Within DFT-LDA, Ba2PdCu [R3m] (remark: doubtful: it includes the strain energy of another functional's geometry) is found to have a ΔH_f of -0.25 eV per atom.
Within BEEF-vdW, Br7IMg2Ta2 [Cm, #8] (constrained to the Mg2V2IBr7 lattice) is found to have a DOS near E_F (about ±0.4 eV) of 0.470 states/eV per atom.